Calculated properties

Calculations on Mn4CuC2As (P-6m2) with DFT (r2SCAN) yield an elastic constant C13 of 85.35 GPa, an elastic constant C33 of 171.9 GPa, an elastic constant C44 of 69.00 GPa, a largest spin moment on one atom of 2.662 μB, a Poisson's ratio (Hill average) of 0.289 and a longitudinal speed of sound in a polycrystal of 5.640 km/s.
Calculations on Co6IrGe4 (P3m1) with DFT-PBEsol yield an elastic constant C13 of 143.2 GPa, an elastic constant C33 of 223.7 GPa, an elastic constant C44 of 35.17 GPa, a largest spin moment on one atom of 1.438 μB, a Poisson's ratio (Hill average) of 0.402 and a longitudinal speed of sound in a polycrystal of 4.902 km/s.
Calculations on V3Re2Al (P4/mmm) with DFT-PBEsol yield an elastic constant C13 of 171.6 GPa, an elastic constant C33 of 277.6 GPa, an elastic constant C44 of 124.5 GPa, a largest spin moment on one atom of 0.509 μB, a Poisson's ratio (Hill average) of 0.287 and a longitudinal speed of sound in a polycrystal of 5.826 km/s.
With DFT-PBEsol, we obtain for LaLuO3 (lanthanum lutetium oxide) (P3m1) an elastic constant C13 of 90.54 GPa, an elastic constant C33 of 156.1 GPa, an elastic constant C44 of 70.97 GPa, a Poisson's ratio (Hill average) of 0.390, a longitudinal speed of sound in a polycrystal of 4.609 km/s and a transverse speed of sound in a polycrystal of 1.956 km/s.